We ran scalar-relativistic CCSD(T) on the Sr + Sb system (two neutral atoms in free space) (lowest electronic state found, classical scattering by the repulsive part of the potential, by centre-of-mass energy) (remark: not checked against measurements) and found that its MTCS at 100 eV is 5.59 Å², its MTCS at 300 eV is 3.40 Å², its MTCS at 1000 eV is 1.86 Å² and its MTCS at 3000 eV is 0.979 Å².
We ran scalar-relativistic ωB97M-V on an isolated pair of neutral Cr and Ba atoms (lowest electronic state found, classical scattering by the repulsive part of the potential, by centre-of-mass energy) (remark: not checked against measurements) and found that its MTCS at 100 eV is 4.46 Å², its MTCS at 300 eV is 2.79 Å², its MTCS at 1000 eV is 1.49 Å² and its MTCS at 3000 eV is 0.783 Å².
When the Al + Sc system (two neutral atoms in free space) (lowest electronic state found, classical scattering by the repulsive part of the potential, by centre-of-mass energy) is calculated with scalar-relativistic LDA (remark: not checked against measurements), the MTCS at 100 eV is 3.20 Å², the MTCS at 300 eV is 1.73 Å², the MTCS at 1000 eV is 0.755 Å² and the MTCS at 3000 eV is 0.332 Å².
When the K + Kr system (two neutral atoms in free space) (lowest electronic state found, classical scattering by the repulsive part of the potential, by centre-of-mass energy) is calculated with scalar-relativistic MP2 (remark: not checked against measurements), the MTCS at 100 eV is 4.56 Å², the MTCS at 300 eV is 2.54 Å² and the MTCS at 1000 eV is 1.20 Å².
When the Tc + Lu system (two neutral atoms in free space) (lowest electronic state found, classical scattering by the repulsive part of the potential, by centre-of-mass energy) is calculated with scalar-relativistic r2SCAN (remark: not checked against measurements), the MTCS at 100 eV is 4.58 Å², the MTCS at 300 eV is 3.11 Å², the MTCS at 1000 eV is 1.86 Å² and the MTCS at 3000 eV is 1.05 Å².
When the B + B system (two neutral atoms in free space) (lowest electronic state found, classical scattering by the repulsive part of the potential, by centre-of-mass energy) is calculated with scalar-relativistic PBE0 (remark: not checked against measurements), the MTCS at 100 eV is 0.963 Å², the MTCS at 300 eV is 0.403 Å², the MTCS at 1000 eV is 0.136 Å² and the MTCS at 3000 eV is 0.0385 Å².
We ran scalar-relativistic r2SCAN on an isolated pair of neutral Sb and Cs atoms (lowest electronic state found, classical scattering by the repulsive part of the potential, by centre-of-mass energy) (remark: not checked against measurements) and found that its MTCS at 100 eV is 6.28 Å², its MTCS at 300 eV is 3.89 Å², its MTCS at 1000 eV is 2.16 Å² and its MTCS at 3000 eV is 1.14 Å².
We ran scalar-relativistic Hartree-Fock on the Sc + I system (two neutral atoms in free space) (lowest electronic state found, classical scattering by the repulsive part of the potential, by centre-of-mass energy) (remark: not checked against measurements) and found that its MTCS at 100 eV is 5.14 Å², its MTCS at 300 eV is 3.02 Å², its MTCS at 1000 eV is 1.49 Å² and its MTCS at 3000 eV is 0.746 Å².
When the Co + Cu system (two neutral atoms in free space) (lowest electronic state found, classical scattering by the repulsive part of the potential, by centre-of-mass energy) is calculated with scalar-relativistic LDA (remark: not checked against measurements), the MTCS at 100 eV is 3.25 Å², the MTCS at 300 eV is 2.05 Å², the MTCS at 1000 eV is 1.08 Å² and the MTCS at 3000 eV is 0.572 Å².
When the N + Os system (two neutral atoms in free space) (lowest electronic state found, classical scattering by the repulsive part of the potential, by centre-of-mass energy) is calculated with scalar-relativistic MP2 (remark: not checked against measurements), the MTCS at 100 eV is 2.59 Å², the MTCS at 300 eV is 1.66 Å², the MTCS at 1000 eV is 0.870 Å² and the MTCS at 3000 eV is 0.417 Å².
When the Hg + Pb system (two neutral atoms in free space) (lowest electronic state found, classical scattering by the repulsive part of the potential, by centre-of-mass energy) is calculated with scalar-relativistic LDA (remark: not checked against measurements), the MTCS at 100 eV is 6.25 Å², the MTCS at 300 eV is 4.19 Å², the MTCS at 1000 eV is 2.47 Å² and the MTCS at 3000 eV is 1.42 Å².
We ran scalar-relativistic LDA on the Se + Ru system (two neutral atoms in free space) (lowest electronic state found, classical scattering by the repulsive part of the potential, by centre-of-mass energy) (remark: not checked against measurements) and found that its MTCS at 100 eV is 4.37 Å², its MTCS at 300 eV is 2.86 Å², its MTCS at 1000 eV is 1.56 Å² and its MTCS at 3000 eV is 0.827 Å².
We ran scalar-relativistic ωB97M-V on an isolated pair of neutral Rb and Bi atoms (lowest electronic state found, classical scattering by the repulsive part of the potential, by centre-of-mass energy) (remark: not checked against measurements) and found that its MTCS at 100 eV is 5.89 Å², its MTCS at 300 eV is 3.66 Å², its MTCS at 1000 eV is 2.05 Å² and its MTCS at 3000 eV is 1.11 Å².
When an isolated pair of neutral B and Cd atoms (lowest electronic state found, classical scattering by the repulsive part of the potential, by centre-of-mass energy) is calculated with scalar-relativistic CCSD(T) (remark: not checked against measurements), the MTCS at 100 eV is 2.48 Å², the MTCS at 300 eV is 1.42 Å², the MTCS at 1000 eV is 0.658 Å² and the MTCS at 3000 eV is 0.281 Å².
When the Ni + Bi system (two neutral atoms in free space) (lowest electronic state found, classical scattering by the repulsive part of the potential, by centre-of-mass energy) is calculated with scalar-relativistic CCSD(T) (remark: not checked against measurements; less sure, as one determinant describes the pair poorly), the MTCS at 100 eV is 4.72 Å² and the MTCS at 300 eV is 3.07 Å².
When the Be + Br system (two neutral atoms in free space) (lowest electronic state found, classical scattering by the repulsive part of the potential, by centre-of-mass energy) is calculated with scalar-relativistic MP2 (remark: not checked against measurements), the MTCS at 100 eV is 2.19 Å², the MTCS at 300 eV is 1.11 Å², the MTCS at 1000 eV is 0.475 Å² and the MTCS at 3000 eV is 0.181 Å².